Calculated properties

r2SCAN+rVV10 gives a free-standing Hf0.5Zr0.5O2 slab (parent phase: monoclinic P21/c, orientation: (-111), cation layers: 2) (Hf/Zr/Hf/Zr plane sequence, 4 O replaced per side per 44 Å² cell, with 2 F for every O removed) (remark: not checked against measurements; it may have no barrier to the lower form; only metastable) a surface stress f_xx (x along the 6.73 Å cell edge, tensile > 0) of -0.94 N/m, a surface stress in the in-plane direction orthogonal to the 6.73 Å edge of the surface cell (positive values tensile) of -2.85 N/m and a shear surface stress abs(f_12) (axis 1 along the 6.73 Å lattice vector) of 0.18 N/m.